We ran r2SCAN on the 119Sn nuclear gamma resonance (NGR) spectrum of Sr2Ir4GaSn3 (#115) and found that its ⟨δ⟩ relative to CaSnO3 or SnO2 is 1.56 mm/s. We ran r2SCAN on Sc2HfIr3 (#123) and found that its nearest-neighbour bond length d(Sc–Ir) is 2.78 Å and its nearest-neighbour bond length d(Hf–Ir) is 2.79 Å.